Calculated properties

Q: What does DFT (PBE) give for Mg substituting for Al (site 2 of 2) in GaAlAs2 (space group R3m) (1 in 8)?
A: The substitutional energy is 0.75 eV.

Q: What does DFT (PBEsol) give for a B_C center (site 2 of 2) in 4H-silicon carbide (space group P6₃mc, hexagonal) (1 in 16) (remark: doubtful)?
A: The substitutional energy is 2.06 eV.

Q: What does PET-OMat-S (machine-learned potential) give for a Pb_Ti center in Ti₂CN (space group R-3m, rhombohedral) (1 in 14)?
A: The substitutional energy is 8.98 eV.

Task: estimate the DFT (PBE) result for an In_Zn center in lithium zinc antimonide (space group Cmc2₁, orthorhombic) (1 in 8) (remark: doubtful: it includes the strain energy of another functional's geometry).
Answer: substitutional energy 0.59 eV

Task: estimate the r2SCAN meta-GGA result for N substituting for C in Ti3C2Si (space group P63/mmc) (1 in 16).
Answer: substitutional energy -1.91 eV

Q: What does PET-OMAD-S (machine-learned potential) give for a Hf_Ta center (site 3 of 3) in Ti₃Ta₃C₄Si₂ (space group P3m1, trigonal) (1 in 12)?
A: The substitutional energy is -0.29 eV.

Task: estimate the TPSS result for an As_C center (site 4 of 4) in Si₈C₅Ge₃ (space group P-4, tetragonal) (1 in 10) (remark: doubtful: it includes the strain energy of another functional's geometry).
Answer: substitutional energy -0.49 eV

Q: What does DFT-LDA give for a Bi_Se center (next to 3 Ti) in ordered Hf₀.₅Ti₀.₅Se₂ (space group P-3m1, trigonal) (1 in 16) (remark: doubtful: it includes the strain energy of another functional's geometry)?
A: The substitutional energy is 1.91 eV.

Q: What does DFT-LDA give for a Ta_Nb center in NbWS₂Se₂ (space group P-6m2, hexagonal) (1 in 4) (remark: doubtful: it includes the strain energy of another functional's geometry)?
A: The substitutional energy is 0.26 eV.

Q: What does DFT-LDA give for an I_S center (site 4 of 9) in Hf₃Zr₂S₉Se (space group Cm, monoclinic) (1 in 18) (remark: doubtful: it includes the strain energy of another functional's geometry)?
A: The substitutional energy is 0.58 eV.

Q: What does PET-OMat-S (machine-learned potential) give for In substituting for Sn (next to 4 Ge) in Sn2SiGe3 (space group P3m1) (1 in 8)?
A: The substitutional energy is 0.30 eV.

Q: What does PET-OMat-S (machine-learned potential) give for a Nb_In center in hcp indium (1 in 36)?
A: The substitutional energy is 1.57 eV.

Q: What does SevenNet-l3i5 (machine-learned potential) give for an O_C center (next to 2 Hf and 4 Ta) in HfTa₃C₄ (space group Pm-3m, cubic) (1 in 16)?
A: The substitutional energy is -1.80 eV.

Q: What does DFT (PBE) give for As substituting for Ge in MoGeSi (space group I4mm) (1 in 9)?
A: The substitutional energy is 0.32 eV.

Q: What does DFT (PBEsol) give for a Zr_Hf center in C15 HfZn₂ (space group Fd-3m, cubic) (1 in 8)?
A: The substitutional energy is -0.22 eV.

Q: What does DFT (PBEsol) give for a Ge_Al center (site 2 of 3) in ordered Ga₀.₅Al₁.₅O₃ (space group R3, rhombohedral) (1 in 12)?
A: The substitutional energy is 5.98 eV.

Q: What does DFT (PBEsol) give for a B_C center (site 2 of 2) in Si₃CGe₂ (space group Cm, monoclinic) (1 in 6)?
A: The substitutional energy is -0.71 eV.

Q: What does revPBE give for a Sn_Ga center (next to 1 As and 3 P) in Ga₃PAsSb (space group P3m1, trigonal) (1 in 12) (remark: doubtful: it includes the strain energy of another functional's geometry)?
A: The substitutional energy is 0.88 eV.

Q: What does DFT (PBE) give for a Si_Al center (site 1 of 3) in ZnAl₆ (space group R-3m, rhombohedral) (1 in 24)?
A: The substitutional energy is 0.49 eV.

Task: estimate the PBE+D3 result for an As_Se center in NaInSe₂ (space group R-3m, rhombohedral) (1 in 14) (remark: doubtful: it includes the strain energy of another functional's geometry).
Answer: substitutional energy 2.17 eV

Task: estimate the DFT (PBEsol) result for Ba substituting for Th in ThAu (space group Cmcm) (1 in 12).
Answer: substitutional energy 0.70 eV

Q: What does r²SCAN+SOC give for Mg substituting for In (next to 12 In) in AuAg4In3 (space group P-6m2) (1 in 12) (remark: doubtful: it includes the strain energy of another functional's geometry)?
A: The substitutional energy is -0.49 eV.

Task: estimate the r2SCAN meta-GGA result for a H_O center (next to 2 Ru) in Sr₂TiRuO₆ (space group P4/mmm, tetragonal) (1 in 24).
Answer: substitutional energy 3.24 eV

Task: estimate the r2SCAN meta-GGA result for a Ge_Sb center (next to 4 Al) in GaAl₅P₄Sb₂ (space group P1, triclinic) (1 in 4) (remark: doubtful).
Answer: substitutional energy 0.50 eV